Formula & Space group & System & Method & Remark & Result \\
\hline
TiPd$_{2}$Zn & P4/mmm & - & LAK & - & density of states within about 0.4 eV of the Fermi energy 0.723 states/eV per atom \\
Ti$_{7}$Nb$_{3}$Si$_{6}$ & P$\bar{6}$2m & Ta substituting for Ti (8-fold site), 14.3% Ta doping & PBEsol & - & density of states within about 0.4 eV of the Fermi energy 0.819 states/eV per atom \\
Pt$_{2}$Ga$_{3}$ & P$\bar{3}$m1 & neutral vacancy on the Ga sublattice (6-fold site), 30-atom simulation cell & r2SCAN & - & density of states within about 0.4 eV of the Fermi energy 0.226 states/eV per atom \\
Ru$_{2}$CoNiAl$_{4}$ & Cmmm & Ir substituting for Ru, 25% Ir doping & LDA (VWN) & - & density of states within about 0.4 eV of the Fermi energy 0.435 states/eV per atom \\
MnZnS$_{2}$ & P4/mmm & - & LDA & - & density of states within about 0.4 eV of the Fermi energy 0.421 states/eV per atom; electron spin polarization in an energy window around E$_{F}$ -32.24 %; largest local spin magnetic moment μ$_{spin}$ 3.543 Bohr magnetons \\
Ag$_{5}$SnPbO$_{6}$ & P312 & - & LDA & - & density of states within about 0.4 eV of the Fermi energy 0.126 states/eV per atom \\
WCr$_{2}$P$_{3}$ & P$\bar{6}$m2 & neutral W antisite on the Cr site, 24-atom simulation cell & PBE & - & density of states within about 0.4 eV of the Fermi energy 0.522 states/eV per atom \\
LiMg$_{7}$ & P$\bar{6}$m2 & - & r2SCAN & - & density of states within about 0.4 eV of the Fermi energy 0.338 states/eV per atom \\
TaWMo$_{2}$ & Fm$\bar{3}$m & neutral vacancy on the Ta sublattice, 32-atom simulation cell & PBEsol & - & density of states within about 0.4 eV of the Fermi energy 0.637 states/eV per atom \\
fluorite-type CoSi$_{2}$ & - & - & LDA & - & density of states within about 0.4 eV of the Fermi energy 0.366 states/eV per atom \\
Ni$_{2}$Al$_{5}$ & P6$_{3}$/mmc & - & LDA & - & density of states within about 0.4 eV of the Fermi energy 0.348 states/eV per atom \\
cubic perovskite SrCrO$_{3}$ & Pm$\bar{3}$m & neutral vacancy on the Sr sublattice, 40-atom simulation cell & vdW-DF2 & doubtful & density of states within about 0.4 eV of the Fermi energy 0.574 states/eV per atom; electron spin polarization in an energy window around E$_{F}$ 0.54 % \\
CoPtAl2 & P4/mmm & Pd substituting for Pt, 1 in 8 & r2SCAN & - & density of states within about 0.4 eV of the Fermi energy 0.279 states/eV per atom; electron spin polarization in an energy window around E$_{F}$ 18.75 %; total spin magnetic moment of the cell 7.047 Bohr magnetons; largest local spin magnetic moment μ$_{spin}$ 1.053 Bohr magnetons \\
YCoGa5 & P4/mmm & Sr substituting for Y, 1 in 4 & PBE & - & density of states within about 0.4 eV of the Fermi energy 0.350 states/eV per atom \\
TiTaSi4 & C2 & Sc substituting for Ti, 1 in 5 & PBE & - & density of states within about 0.4 eV of the Fermi energy 0.385 states/eV per atom \\
E-phase TiNiSi & - & - & LDA & - & density of states within about 0.4 eV of the Fermi energy 0.538 states/eV per atom \\
α-AuSe & - & P substituting for Se (site 1 of 2), on 1 of 12 sublattice sites & rVV10 & - & density of states within about 0.4 eV of the Fermi energy 0.266 states/eV per atom \\
FeCo5 & P-6m2 & - & PBEsol & - & density of states within about 0.4 eV of the Fermi energy 1.215 states/eV per atom; electron spin polarization in an energy window around E$_{F}$ -25.49 %; largest local spin magnetic moment μ$_{spin}$ 2.137 Bohr magnetons \\
ordered Hf$_{0.75}$Zr$_{0.25}$N & Pm$\bar{3}$m & C substituting for N (next to 6 Hf), 6.25% C doping & optB88-vdW & - & density of states within about 0.4 eV of the Fermi energy 0.297 states/eV per atom \\
HfZr2TiSi4 & Pm & Nb substituting for Ti, 1 in 4 & r2SCAN & - & density of states within about 0.4 eV of the Fermi energy 0.310 states/eV per atom \\
ordered Hf$_{0.5}$Zr$_{0.5}$H$_{2}$ & Imma & Ti substituting for Zr (site 2 of 2), on 1 of 4 sublattice sites & r2SCAN & - & density of states within about 0.4 eV of the Fermi energy 0.230 states/eV per atom \\
ordered W$_{0.5}$Mo$_{0.5}$C & Pmm2 & neutral vacancy on the C sublattice (next to 4 Mo and 2 W), 32-atom simulation cell & PW91 & doubtful & density of states within about 0.4 eV of the Fermi energy 0.261 states/eV per atom \\
Ti$_{2}$TaNbRu$_{4}$ & R$\bar{3}$m & neutral Ti antisite on the Nb site, 32-atom simulation cell & PBEsol & - & density of states within about 0.4 eV of the Fermi energy 1.014 states/eV per atom \\
CuZr2Sb3 & P-4m2 & Si substituting for Sb (5-fold site), 16.7% Si & PBEsol & - & density of states within about 0.4 eV of the Fermi energy 0.552 states/eV per atom \\